Computed values

Al2Si2O7 (C2/m), (111) surface by r²SCAN (remark: perhaps lowered by a distortion) => surface energy 0.71 J/m²
LiBeSb(10-11) (P63mc) by r2SCAN+rVV10 => surface energy 0.85 J/m²
C14 zirconium dialuminide(10-12) by r²SCAN => surface energy 1.93 J/m²
VBO4 (I-4), (112) surface by r²SCAN => surface energy 0.32 J/m²
La8LuSc7SbAsSe12S8Br2(1-10) (P1) by r²SCAN => surface energy 0.64 J/m²
MgRh3Be(110) (Pm-3m) by r2SCAN+rVV10 (remark: perhaps lowered by a distortion) => surface energy 1.40 J/m²
Li3SiSe4 (P-1), (1-32) surface by r2SCAN+rVV10 (remark: perhaps lowered by a distortion) => surface energy 0.28 J/m²
CaPd9Hg2 (Fmmm), (111) surface by r²SCAN => surface energy 1.29 J/m²
Sm(SeO4)(OH) (P-1), (001) surface by r2SCAN+rVV10 => surface energy 0.46 J/m²
Ga2Al4O9(11-22) (P-3c1) by r²SCAN => surface energy 1.89 J/m²
MoIr5Pt2(0001) (R-3m) by r²SCAN => surface energy 1.51 J/m²
Pd4Pt4Bi(301) (I4/mmm) by r²SCAN => surface energy 1.35 J/m²
V8GaC4(201) (C2/m) by r2SCAN+rVV10 => surface energy 2.98 J/m²
VFeSb (F-43m), (110) surface by r2SCAN+rVV10 => surface energy 1.77 J/m²
Nb3Ir(211) (P4/mmm) by r²SCAN => surface energy 2.49 J/m²
CuReO4 (copper(I) perrhenate) (P21/c), (001) facet by r2SCAN+U+rVV10 => surface energy 0.29 J/m²
CdAl2SiP4(010) (Pc) by r2SCAN+rVV10 => surface energy 0.84 J/m²
Nb6CuTe(100) (Pm-3) by r²SCAN => surface energy 1.90 J/m²
Co8Ni(100) (I4/mmm) by r²SCAN => surface energy 2.66 J/m²
Nd14O20Se(12-32) (P-3) by r2SCAN+U (remark: may be polar) => surface energy 0.98 J/m²
BaSrNiWO6(210) (F-43m) by r²SCAN => surface energy 1.22 J/m²
Pd3Ge(031) (Pnma) by r²SCAN => surface energy 1.48 J/m²
Ti2Mo2ZnC3(0001) (P63/mmc) by r²SCAN => surface energy 1.86 J/m²
Nb3WB4(013) (Amm2) by r²SCAN => surface energy 3.30 J/m²